DFT results

SCAN run on KMgSbBr6 in P312, trigonal finished: heat of formation = -1.42 eV/atom
HSE06 run on Pt4GaSn in P4/mmm, tetragonal, Cd atom occupying a Ga lattice site, 1 in 4 finished: DOS near E_F (about ±0.4 eV) = 0.285 states/eV per atom